DFT results

amorphous In-Ga oxide (In:Ga = 1:2), Ga atom (neighbours O at 1.86, 1.92, 2.11 and 2.25 Å; H at 1.53 Å; nearest metal Ga at 2.85 Å; 1.53 Å from the defect) at an O vacancy holding two H (charge 0; as two H on metals; the missing O was bonded to 2 In and 1 Ga; nearest metals Ga at 1.9 Å, Ga at 2.7 Å, In at 2.9 Å, Ga at 3.2 Å and In at 3.3 Å); r²SCAN ΔSCF (remark: not checked against measurements; a learned potential made the glass); ΔEB(Ga 2p) with respect to the pristine-film Ga average -0.01 eV
amorphous Ga-Zn oxide (Ga:Zn = 1:1), Ga atom (neighbours O at 1.82, 1.84, 1.90 and 1.95 Å; nearest metal Ga at 3.06 Å; 2.1 Å from the defect) at an O vacancy (charge +2; the missing O was bonded to 2 Ga and 1 Zn; nearest metals Zn at 2.1 Å, Ga at 2.1 Å, Ga at 2.5 Å, Ga at 3.1 Å and Ga at 3.7 Å); r²SCAN ΔSCF (remark: not checked against measurements; a learned potential made the glass; includes a lasting rearrangement of the glass; without the cell's charged background, about 0.2 eV higher per unit of positive charge); ΔEB(Ga 2p) with respect to the pristine-film Ga average 0.69 eV
aluminum nitride (AlN), Ga_Al-Zn_Al complex, charge -1, atom: Ga with 4 N at 1.91 to 1.96 Å, part of the defect; r²SCAN ΔSCF (remark: such values missed their lab check, which had only other elements); Ga 2p binding energy minus that of gallium substituting for aluminum in charge state 0 -0.61 eV; initial-state contribution to the Ga 2p core-level shift relative to substitutional Ga on the Al site in charge state 0 -0.60 eV; core-hole screening contribution to the Ga 2p binding-energy shift with respect to substitutional Ga_Al with charge 0 -0.01 eV
low-density a-InGaZnO4 (ρ = 5.53 g/cm³), Ga atom (neighbours O at 1.85, 1.87, 1.91, 1.97 and 2.10 Å; nearest metal Zn at 2.71 Å; 2.73 Å from the defect) at interstitial H (charge +1; as a hydroxyl; nearest metals Zn at 2.4 Å, Ga at 2.7 Å, Zn at 2.8 Å, Ga at 2.8 Å and Zn at 2.9 Å); r²SCAN ΔSCF (remark: not checked against measurements; a learned potential made the glass; without the cell's charged background, about 0.2 eV higher per unit of positive charge); ΔEB(Ga 2p) with respect to the pristine-film Ga average 0.12 eV